Sc2MgIn (Pmmm) was studied in r²SCAN, where its shortest Sc–In distance equals 3.13 angstrom and its shortest Sc–Mg distance equals 3.17 angstrom. rhombohedral Ag4SnP10 (R3m, No. 160) was studied in r²SCAN, where its bulk modulus K equals 67 GPa. Within r²SCAN+rVV10, C4H3BF2LiNO4 (Pnma) is found to have a B 2p orbital occupancy per atom of 0.9, a boron 2p band centre (filled states only, valence band top at zero) of -6.39 eV, a C 2p orbital occupancy per atom of 2.3, a carbon 2p band centre (filled states only, valence band top at zero) of -4.45 eV, an O 2p orbital occupancy per atom of 4.7 and an oxygen 2p band centre (filled states only, valence band top at zero) of -3.37 eV. Within r²SCAN+rVV10, monoclinic C11H10O2 (P2_1, No. 4) is found to have an average atomic basin volume of carbon from Bader analysis of 10.1 Å^3, an average atomic basin volume of hydrogen from Bader analysis of 6.1 Å^3 and an average atomic basin volume of oxygen from Bader analysis of 14.8 Å^3. Within r²SCAN+U+rVV10, monoclinic CsRb2VCl6 (P2_1/m, No. 11) is found to have an electric field gradient (EFG) Vzz at cesium nuclei of -6.85 ×10²¹ V/m², an asymmetry parameter η of the Cs EFG tensor of 0.93, a Cs quadrupolar coupling constant CQ (absolute value) of 0.568 MHz, a highest nuclear quadrupole resonance frequency of cesium of 0.110 MHz, an electric field gradient (EFG) Vzz at vanadium nuclei of 7.36 ×10²¹ V/m² and an asymmetry parameter η of the V EFG tensor of 0.44. Within r²SCAN+U, monoclinic Ba3MgW2O9 (C2, No. 5) is found to have a dE_g/dP of -24.4 meV/GPa, a calculated band gap volume deformation potential of 3.44 eV, a calculated V(∂Eg^dir/∂V) of 3.22 eV, a normalized volume derivative of the magnetic moment, (V/M)(dM/dV) of 0.49 and a hydrostatic bulk modulus of 141 GPa. Within r²SCAN+U, Mg14ZnCrO16 (Pmmm) is found to have a hole effective mass along a of 3.0 m0 and a hole effective mass along [001] of 44 m0. monoclinic ZrVAs (P2_1/m, No. 11) was studied in r²SCAN, where its shortest V–As distance equals 2.50 angstrom and its shortest Zr–As distance equals 2.75 angstrom.